Formula, Symmetry, System, Functional, Remark, Result
La interstitial in a-SiOCN with 11% H, -, mean over cells' lowest sites, PBEsol on r2SCAN geometries, not checked against measurements; the glass is a bond-switching model; charge or spin leaves the guest in some cells, transition level above valence band (+1/0) 2.89 eV
ZnInGaO₄ (IGZO), R3m, "Al_Zn defect, ordered model, charge +1, no free-carrier scattering, 1e20 defects/cm³, averaged over directions", r2SCAN + T-matrix and Boltzmann transport, "this method missed its lab check on dopants that give free carriers; the defect's scattering is probably a little low; the real, disordered material conducts heat much less well; probably a little high, from the phonon mesh", reduction of the lattice thermal conductivity at 300 K 9.1 %; added thermal resistivity at 300 K 4.0 m K/kW
the gas-phase reaction InCl(OiPr)2 → InCl(OiPr) + OiPr, -, -, a collision-limit estimate on CCSD(T)//PBE0-D3(BJ), not checked against measurements, log10 of an upper bound on the high-pressure rate constant in s⁻¹ (200 °C) -13.6; log10 of an upper bound on the high-pressure rate constant in s⁻¹ (300 °C) -7.7; log10 of an upper bound on the high-pressure rate constant in s⁻¹ (400 °C) -3.5
B at the Rh(111)/TaN(0001) coincidence interface with Ta-terminated WC-type TaN, -, "one solute atom per 1.00 nm², matched at 16:13 surface cells, rotated by 13.9°, TaN strained by 1.5% and 1.5%", r²SCAN, "this method missed its lab check; an idealized interface, with no sites tried inside the TaN; the host has moments that may be an artifact; the conductor would break within itself first", Rice-Wang change in the work of separation per solute atom (negative if embrittling) (solute on the Rh fracture surface) -0.07 eV; change in the work of separation per area (solute on the Rh fracture surface) -0.01 J/m²
*CHCHC(CHC)CHC → *CCHC(CHC)CHC + *H over Ni(111), -, -, r2SCAN+rVV10//rev-vdW-DF2, the same calculation in rev-vdW-DF2 missed its lab check, activation barrier from the adsorbed reactant 0.60 eV
gas-phase dissociation MoOCl(OEt)⁻ → MoOCl⁻ + OEt, -, -, ωB97M-V//ωB97X-D3(BJ), not checked against measurements; a ground state's spin is unsure; a structure keeps a stray imaginary mode, dissociation energy at 0 K 4.13 eV
gas-phase dissociative ionization e⁻ + AsH(NMe2) → AsH⁺ + NMe2 + 2 e⁻, -, -, PBE0-D3(BJ)//ωB97X-D3(BJ), not checked against measurements, thermochemical threshold energy at 0 K 11.95 eV
gaseous Sb(OEt)3, -, -, PBE0-D3(BJ), -, dipole moment 1.33 D; HOMO energy -7.47 eV; computed HOMO-LUMO gap 6.80 eV; zero-point energy 552.6 kJ/mol; standard entropy at 298 K 515 J/(mol K); harmonic wavenumber of the strongest infrared band 1091 cm-1
a-Ta₂O₅ (4.7 OH/nm²), -, "reaction Ru(tmm)(CO)3 → Ru(tmm)(CO)2* + CO (Ru(tmm)(CO)3 = tricarbonyl(trimethylenemethane)ruthenium) at a full inhibitor layer of acetylacetone (enol) (bound by Hacac + OH* → C5H7O2* + H2O; 3.1 per nm²), 1.27 nm² cell", HSE06-D3(BJ)//r2SCAN+rVV10, not checked against measurements; one patch of a glass that a learned potential made; the slab has a lower form, reaction energy (from the separated reactants to the adsorbed products) 0.80 eV; reaction energy (from the separated reactants to the separated products) 0.88 eV
Rh(211) with adsorbed CHC(CF₃)O, -, -, rev-vdW-DF2, this method missed its lab check, "formation energy (against CH4(g), H2O(g), HF(g) and H2(g)) 4.57 eV"
SiC (carborundum), P6₃mc, "Ti on Si's site at the single Shockley stacking fault (4,2) on (0001), 6H polytype, Zhdanov numbers counted towards the Si face, charge 0", r²SCAN, -, Bader charge of Ti (on the site nearest the fault plane) 1.82 e; distance from Ti to its nearest atom (on the site nearest the fault plane) 1.998 Å; Bader charge of Ti (far from the fault) 1.83 e; distance from Ti to its nearest atom (far from the fault) 2 Å; relaxation volume (far from the fault) 5.3 Å³
antipolar orthorhombic (Pbca) Hf0.5Zr0.5O2 with Y on 6.25% of the cation sites and compensating vacancies on 1.56% of the O sites, -, "clamped to the polar phase's (001) plane at -1% biaxial strain, in its own lowest orientation, one quasi-random Hf15Zr15Y2O63 cell", r2SCAN+rVV10, -, mean Bader charge of Y 2.23 e; mean Bader charge of Hf 2.73 e; mean Bader charge of Zr 2.69 e; mean Bader charge of O -1.36 e
Ge on In's site beside a vacancy of Se in free-standing monolayer InSe, -, -, HSE06, "a lower bound, as the guest's own compounds aren't counted; not checked against measurements", "formation energy when neutral (In-rich, with Ge from diamond-structure Ge) 2.32 eV; formation energy when neutral (Se-rich, with Ge from diamond-structure Ge) 2.32 eV"
an adlayer of BH on W(110), -, 1.14 nm² cell, rev-vdW-DF2, -, "mean formation energy per adsorbate (0.9 per nm², against BH3(g) and H2(g)) -1.94 eV; mean formation energy per adsorbate (5.3 per nm², against BH3(g) and H2(g)) -2.15 eV; mean formation energy per adsorbate (7.9 per nm², against BH3(g) and H2(g)) -2.08 eV; mean formation energy per adsorbate (14.1 per nm², against BH3(g) and H2(g)) -2.01 eV; mean formation energy per adsorbate (16.7 per nm², against BH3(g) and H2(g)) -1.87 eV; mean formation energy per adsorbate (19.3 per nm², against BH3(g) and H2(g)) -1.75 eV"
HfZrO₄ (hafnium zirconate), Pc, "(V_O + Hᵢ) complex, an ordered alloy, in its lowest form at each charge", r²SCAN, the supercell may bias an open shell's anisotropy; not checked against measurements, "slope of the formation energy with tensile biaxial strain in the (001) plane (charge -2, Fermi level at the valence band top) 78 meV/%; slope of the formation energy with tensile strain under uniaxial stress along [100] (charge -2, Fermi level at the valence band top) 55 meV/%"
zinc-blende phase of Al₀.₆₇Sc₀.₃₃N in which zinc substitution for 12.5% of the cations is compensated by vacancies on 4.17% of the nitrogen sublattice, -, "stress-free, one quasi-random Al26Sc16Zn6N46 cell", LDA, not checked against measurements, lattice constant a 4.521 Å